Relaxed structures from a DFT study of the gas-phase abstraction Al(CH3)2Cl + CF3 → Al(CH2)(CH3)Cl + CHF3

They can include metastable forms and fragments. Learned potentials proposed many of the starting structures.

The reactants' complex (1 Al, 3 C, 1 Cl, 3 F and 6 H atoms, doublet), relaxed in ωB97X-D3(BJ):
14
pbc="F F F"
Al -0.019 -0.489 0.728
C 1.163 0.952 1.28
H 0.604 1.832 1.638
H 1.796 0.613 2.119
H 1.838 1.272 0.47
C 0.377 -1.841 -0.611
H 0.873 -2.704 -0.131
H -0.536 -2.225 -1.093
H 1.057 -1.468 -1.394
Cl -1.783 -0.765 1.869
F -0.27 1.368 -1.871
C -1.226 1.039 -1.022
F -1.7 2.086 -0.386
F -2.173 0.332 -1.597
